Computed values

trigonal CaMg2Sb2 in P-3m1, 8 GPa
functional: DFT (PBEsol)
remark: without LO-TO splitting
highest Γ-point phonon frequency: 285 cm⁻¹

tetragonal Al3PdPt2 in P4/mmm, lattice parameters set to PdNi2Al3 values
functional: r2SCAN meta-GGA
electronic DOS in a window of about ±0.2 eV centered on the Fermi energy: 0.280 states/eV per atom
polarization-averaged intraband plasma energy: 7.932 eV
ab-plane unscreened plasma frequency: 8.187 eV
free-carrier plasma energy in the c direction: 7.396 eV
product of resistivity and electron mean free path, averaged over directions: 8.348 10⁻¹⁶ Ω m²
product of resistivity and electron mean free path in the ab plane: 7.598 10⁻¹⁶ Ω m²

rhombohedral ordered InP0.4As0.2Sb0.4 in R3m
functional: r2SCAN meta-GGA
ρ_calc: 5.293 g/cm^3
mean NN distance: 2.649 Å
lattice constant a: 4.387 Å
lattice parameter c: 53.90 Å
mean distance d_avg of the 4 nearest atoms from the In site: 2.692 Å

monoclinic Br2CrH4O2 in C2/m
functional: PBEsol+U
remark: doubtful
hole effective mass (harmonic mean over directions): 1.620 m0

CsKRb2Mg4Bi4 in I4mm
functional: vdW-DF2
computed VBM–CBM gap: 0.2 eV

tetragonal MgIn2Te4 (magnesium indium telluride) in P-42m
functional: LMBJ
electron band mass: 0.19 m0

Mg3Zn2Se5 in I-4m2, +3% uniaxial strain along [110], other dimensions held
functional: optB88-vdW
energy difference ΔE with respect to the unstrained lattice: 4.982 meV/atom
applied uniaxial stress (σ > 0 for tension): 2.078 GPa

trigonal HfSe2SnTe2 in P-3m1, uniaxial strain ∥ [0001]: -2.4%
functional: rVV10
remark: without LO-TO splitting
highest Γ-point phonon frequency: 221 cm⁻¹

orthorhombic BCHf2 in Amm2
functional: DFT (PBEsol)
E_form: -0.5 eV/atom

orthorhombic Co3Nb2NiSi4 in C222
functional: rMS-RPBEl
electronic DOS in a window of about ±0.4 eV centered on the Fermi energy: 0.526 states/eV per atom
DOS spin polarization near EF: 6.15 %
largest atomic spin magnetic moment: 0.261 μ_B
mixing energy relative to NbNi2Si2 and NbCo2Si2 in the I4/mmm structure: 7.756 meV/atom

Nb3C2P in P63/mmc
functional: PET-MAD-S 1.6 (machine-learned potential)
lowest q = 0 optical phonon frequency ν_opt (minus sign if imaginary): 83.08 cm⁻¹

hexagonal B2Co3Y in P6/mmm, 10 GPa
functional: HSEsol
lowest q = 0 optical phonon frequency ν_opt (minus sign if imaginary): 181.4 cm⁻¹